{"compound": "rhombohedral ZnPd4", "space_group": "#166", "method": "r2SCAN", "formation energy from the elements [eV per atom]": -0.21}
{"compound": "Ni3Bi2Sb", "space_group": "Cmcm", "method": "r2SCAN", "formation energy from the elements [eV per atom]": -0.06}
{"compound": "Cu2GeSeS2", "space_group": "Cc", "method": "r2SCAN", "formation energy from the elements [eV per atom]": -0.38}
{"compound": "famatinite AlGa3As4", "method": "r2SCAN", "formation energy from the elements [eV per atom]": -0.49}
{"compound": "cubic OsSe2 (osmium diselenide)", "space_group": "#205", "experiment": "formation enthalpy -28.7 kcal/mol (298 K)", "method": "r2SCAN", "formation energy from the elements [eV per atom]": -0.27}
{"compound": "tetragonal Pt2Ge", "space_group": "#139", "method": "r2SCAN", "formation energy from the elements [eV per atom]": -0.43}
{"compound": "monoclinic Ta2CuTe4", "space_group": "#11", "method": "PBEsol", "formation energy from the elements [eV per atom]": -0.30}
{"compound": "Ag4Bi2O5", "space_group": "Pnna", "method": "r2SCAN+rVV10", "formation energy from the elements [eV per atom]": -0.70}
{"compound": "trigonal MgBaO2", "space_group": "#152", "method": "HSE06", "formation energy from the elements [eV per atom]": -2.63}
{"compound": "monoclinic GaSc15Sr16O40", "space_group": "#8", "method": "r2SCAN", "formation energy from the elements [eV per atom]": -3.37}
{"compound": "monoclinic In2Ba2Sb3", "space_group": "#12", "method": "r2SCAN", "formation energy from the elements [eV per atom]": -0.81}
{"compound": "monoclinic CrNa2F4", "space_group": "#14", "method": "r2SCAN+U", "formation energy from the elements [eV per atom]": -2.87}
{"compound": "ScCu3Al2", "space_group": "P-3m1", "method": "r2SCAN", "formation energy from the elements [eV per atom]": -0.32}
{"compound": "orthorhombic IrPTe", "space_group": "#61", "method": "r2SCAN", "formation energy from the elements [eV per atom]": -0.55}
{"compound": "cubic PbSi7", "space_group": "#215", "method": "PBEsol", "formation energy from the elements [eV per atom]": 0.18}
{"compound": "wolframite-type manganese molybdate", "space_group": "#13", "experiment": "MnMoO4 (C2/m): formation enthalpy -290.7 kcal/mol (298 K)", "method": "r2SCANh", "formation energy from the elements [eV per atom]": -2.17}
{"compound": "Fe4Co3Si3", "space_group": "R3m", "method": "r2SCAN", "formation energy from the elements [eV per atom]": -0.34}
{"compound": "rhombohedral CuGeAsTe", "space_group": "#160", "method": "r2SCAN+rVV10", "formation energy from the elements [eV per atom]": -0.04}
{"compound": "UZrC2", "space_group": "R-3m", "method": "r2SCAN+rVV10", "formation energy from the elements [eV per atom]": -0.64}
{"compound": "orthorhombic FeSb2 (iron diantimonide)", "space_group": "#58", "experiment": "formation enthalpy -15.1 kJ/mol (298 K)", "method": "r2SCAN", "formation energy from the elements [eV per atom]": 0.07}
{"compound": "triclinic PtBi5Ag18Se18", "space_group": "#1", "method": "r2SCAN+rVV10", "formation energy from the elements [eV per atom]": -0.17}
{"compound": "monoclinic PdSbO4", "space_group": "#14", "method": "r2SCAN", "formation energy from the elements [eV per atom]": -1.05}
{"compound": "PbMgI4", "space_group": "P2/m", "method": "r2SCAN+rVV10", "formation energy from the elements [eV per atom]": -0.96}
{"compound": "hexagonal dicobalt germanide", "space_group": "#194", "system": "no spin", "method": "r2SCAN", "formation energy from the elements [eV per atom]": 0.13}
{"compound": "rhombohedral ScCu16Gd15O48", "space_group": "#146", "method": "HSE06", "formation energy from the elements [eV per atom]": -1.94}
{"compound": "monoclinic Rb3S2H", "space_group": "#14", "method": "r2SCAN+rVV10", "formation energy from the elements [eV per atom]": -1.04}
{"compound": "cubic spinel zinc gallate", "method": "r2SCAN+U", "formation energy from the elements [eV per atom]": -2.10}
{"compound": "orthorhombic WHfSi", "space_group": "#62", "method": "r2SCAN", "formation energy from the elements [eV per atom]": -0.66}
{"compound": "hexagonal TlPd", "space_group": "#194", "method": "r2SCAN", "formation energy from the elements [eV per atom]": -0.21}
{"compound": "cubic InMoZr2", "space_group": "#225", "method": "r2SCAN", "formation energy from the elements [eV per atom]": -0.19}
{"compound": "rock-salt lanthanum nitride", "experiment": "formation enthalpy -72 kcal/mol (NaCl type)", "method": "r2SCAN", "formation energy from the elements [eV per atom]": -1.53}
{"compound": "rhombohedral In7Sc24SbS48", "space_group": "#146", "method": "r2SCANh", "formation energy from the elements [eV per atom]": -1.82}